Simulation summary

## rhombohedral AgHg3SbO6 (R-3c, no. 167)
DFT-r2SCAN results
rms displacement along one axis at 0 K (Ag): 0.067 Å
rms displacement along one axis at 0 K (Hg): 0.037 Å
rms displacement along one axis at 0 K (Sb): 0.032 Å
rms displacement along one axis at 0 K (O): 0.061 Å

## monoclinic thorium tantalum oxide ThTa2O7 (C2/m, no. 12)
DFT-r2SCAN results
rms displacement along one axis at 0 K (Th): 0.028 Å
rms displacement along one axis at 0 K (Ta): 0.026 Å
rms displacement along one axis at 0 K (O): 0.057 Å

## tetragonal ZrCuSiP (P4/nmm, no. 129)
DFT-r2SCAN results
rms displacement along one axis at 0 K (Zr): 0.033 Å
rms displacement along one axis at 0 K (Cu): 0.044 Å
rms displacement along one axis at 0 K (Si): 0.047 Å
rms displacement along one axis at 0 K (P): 0.045 Å

## Ca2CoF6 (P21/c)
r²SCAN+U results
rms displacement along one axis at 0 K (Ca): 0.050 Å
rms displacement along one axis at 0 K (Co): 0.044 Å
rms displacement along one axis at 0 K (F): 0.065 Å

## orthorhombic barium calcium zinc antimonide BaCaZnSb2 (Cmc2_1, no. 36)
r²SCAN+rVV10 results
rms displacement along one axis at 0 K (Ba): 0.043 Å
rms displacement along one axis at 0 K (Ca): 0.053 Å
rms displacement along one axis at 0 K (Zn): 0.051 Å
rms displacement along one axis at 0 K (Sb): 0.039 Å

## SrAlO(BO3) (Pccn)
DFT-r2SCAN results
rms displacement along one axis at 0 K (Sr): 0.043 Å
rms displacement along one axis at 0 K (Al): 0.045 Å
rms displacement along one axis at 0 K (B): 0.053 Å
rms displacement along one axis at 0 K (O): 0.060 Å

## orthorhombic barium nickel germanide BaNi2Ge (Pmmn, no. 59)
DFT-r2SCAN results
rms displacement along one axis at 0 K (Ba): 0.043 Å
rms displacement along one axis at 0 K (Ni): 0.045 Å
rms displacement along one axis at 0 K (Ge): 0.042 Å

## rhombohedral iron cobalt silicide Fe3Co3Si2 (R3m, no. 160)
DFT-r2SCAN results
rms displacement along one axis at 0 K (Fe): 0.036 Å
rms displacement along one axis at 0 K (Co): 0.037 Å
rms displacement along one axis at 0 K (Si): 0.045 Å

## cubic magnesium manganese chromium selenide MgMnCr4Se8 (F-43m, no. 216)
DFT-r2SCAN results
rms displacement along one axis at 0 K (Mg): 0.057 Å
rms displacement along one axis at 0 K (Mn): 0.047 Å
rms displacement along one axis at 0 K (Cr): 0.042 Å
rms displacement along one axis at 0 K (Se): 0.041 Å

## trigonal Na2BaMg(PO4)2 (P-3, no. 147)
DFT-r2SCAN results
rms displacement along one axis at 0 K (Na): 0.068 Å
rms displacement along one axis at 0 K (Ba): 0.038 Å
rms displacement along one axis at 0 K (Mg): 0.050 Å
rms displacement along one axis at 0 K (P): 0.040 Å
rms displacement along one axis at 0 K (O): 0.061 Å

## cubic palladium germanide PdGe2 (Fm-3m, no. 225)
DFT-r2SCAN results
rms displacement along one axis at 0 K (Pd): 0.047 Å
rms displacement along one axis at 0 K (Ge): 0.047 Å

## tetragonal thallium cadmium tin telluride Tl2CdSnTe4 (I-42m, no. 121)
r²SCAN+rVV10 results
rms displacement along one axis at 0 K (Tl): 0.051 Å
rms displacement along one axis at 0 K (Cd): 0.049 Å
rms displacement along one axis at 0 K (Sn): 0.042 Å
rms displacement along one axis at 0 K (Te): 0.044 Å

## antiperovskite Sr3SnO
r²SCAN+rVV10 results
rms displacement along one axis at 0 K (Sr): 0.045 Å
rms displacement along one axis at 0 K (Sn): 0.041 Å
rms displacement along one axis at 0 K (O): 0.061 Å

## tetragonal magnesium indium gallium selenide MgInGaSe4 (I-4, no. 82)
r²SCAN+rVV10 results
rms displacement along one axis at 0 K (Mg): 0.061 Å
rms displacement along one axis at 0 K (In): 0.042 Å
rms displacement along one axis at 0 K (Ga): 0.045 Å
rms displacement along one axis at 0 K (Se): 0.045 Å

## orthorhombic KCuHfSe2S (Cmcm, no. 63)
DFT-r2SCAN results
rms displacement along one axis at 0 K (K): 0.065 Å
rms displacement along one axis at 0 K (Cu): 0.052 Å
rms displacement along one axis at 0 K (Hf): 0.035 Å
rms displacement along one axis at 0 K (Se): 0.042 Å
rms displacement along one axis at 0 K (S): 0.050 Å

## cubic cobalt manganese selenide Co4MnSe8 (F-43m, no. 216)
DFT-r2SCAN results
rms displacement along one axis at 0 K (Co): 0.041 Å
rms displacement along one axis at 0 K (Mn): 0.043 Å
rms displacement along one axis at 0 K (Se): 0.040 Å

## tetragonal barium calcium silicide BaCaSi (P4/nmm, no. 129)
DFT-r2SCAN results
rms displacement along one axis at 0 K (Ba): 0.048 Å
rms displacement along one axis at 0 K (Ca): 0.054 Å
rms displacement along one axis at 0 K (Si): 0.060 Å

## orthorhombic ZrGeTe4 (Cmc2_1, no. 36)
r²SCAN+rVV10 results
rms displacement along one axis at 0 K (Zr): 0.037 Å
rms displacement along one axis at 0 K (Ge): 0.043 Å
rms displacement along one axis at 0 K (Te): 0.040 Å

## YF3 (Cmcm)
DFT-r2SCAN results
rms displacement along one axis at 0 K (Y): 0.035 Å
rms displacement along one axis at 0 K (F): 0.058 Å

## cubic lutetium gold antimonide Lu3Au3Sb4 (I-43d, no. 220)
DFT-r2SCAN results
rms displacement along one axis at 0 K (Lu): 0.037 Å
rms displacement along one axis at 0 K (Au): 0.035 Å
rms displacement along one axis at 0 K (Sb): 0.036 Å

## cubic tantalum aluminum carbide Ta3Al3C (Fd-3m, no. 227)
DFT-r2SCAN results
rms displacement along one axis at 0 K (Ta): 0.028 Å
rms displacement along one axis at 0 K (Al): 0.047 Å
rms displacement along one axis at 0 K (C): 0.050 Å

## tetragonal ordered Hg0.5Zn0.5Te (I-42d, no. 122)
r²SCAN+rVV10 results
rms displacement along one axis at 0 K (Hg): 0.046 Å
rms displacement along one axis at 0 K (Zn): 0.051 Å
rms displacement along one axis at 0 K (Te): 0.041 Å

## orthorhombic silver indium tin sulfide AgInSnS4 (Imma, no. 74)
DFT-r2SCAN results
rms displacement along one axis at 0 K (Ag): 0.049 Å
rms displacement along one axis at 0 K (In): 0.041 Å
rms displacement along one axis at 0 K (Sn): 0.039 Å
rms displacement along one axis at 0 K (S): 0.051 Å

## cubic HfRuIrAl intermetallic (F-43m, no. 216)
DFT-r2SCAN results
rms displacement along one axis at 0 K (Hf): 0.026 Å
rms displacement along one axis at 0 K (Ru): 0.030 Å
rms displacement along one axis at 0 K (Ir): 0.026 Å
rms displacement along one axis at 0 K (Al): 0.048 Å

## Ag5In2Cl12 (C2/m)
r²SCAN+rVV10 results
rms displacement along one axis at 0 K (Ag): 0.055 Å
rms displacement along one axis at 0 K (In): 0.044 Å
rms displacement along one axis at 0 K (Cl): 0.064 Å

## trigonal rubidium hafnium fluoride Rb2HfF6 (P-3m1, no. 164)
DFT-r2SCAN results
rms displacement along one axis at 0 K (Rb): 0.053 Å
rms displacement along one axis at 0 K (Hf): 0.036 Å
rms displacement along one axis at 0 K (F): 0.076 Å

## Zn2SiO4-I
DFT-r2SCAN results
rms displacement along one axis at 0 K (Zn): 0.043 Å
rms displacement along one axis at 0 K (Si): 0.041 Å
rms displacement along one axis at 0 K (O): 0.058 Å

## SnNb2O6 (C2/c)
DFT-r2SCAN results
rms displacement along one axis at 0 K (Sn): 0.040 Å
rms displacement along one axis at 0 K (Nb): 0.032 Å
rms displacement along one axis at 0 K (O): 0.058 Å

## monoclinic tantalum vanadium oxide Ta2VO6 (C2/m, no. 12)
r²SCAN+U results
rms displacement along one axis at 0 K (Ta): 0.027 Å
rms displacement along one axis at 0 K (V): 0.044 Å
rms displacement along one axis at 0 K (O): 0.057 Å

## CsIOF4 (Pnma)
DFT-r2SCAN results
rms displacement along one axis at 0 K (Cs): 0.052 Å
rms displacement along one axis at 0 K (I): 0.045 Å
rms displacement along one axis at 0 K (O): 0.076 Å
rms displacement along one axis at 0 K (F): 0.084 Å

## PdCrO2 (R-3m)
r²SCAN+U results
rms displacement along one axis at 0 K (Pd): 0.035 Å
rms displacement along one axis at 0 K (Cr): 0.035 Å
rms displacement along one axis at 0 K (O): 0.048 Å

## eulytite (Bi4Si3O12)
DFT-r2SCAN results
rms displacement along one axis at 0 K (Bi): 0.031 Å
rms displacement along one axis at 0 K (Si): 0.041 Å
rms displacement along one axis at 0 K (O): 0.062 Å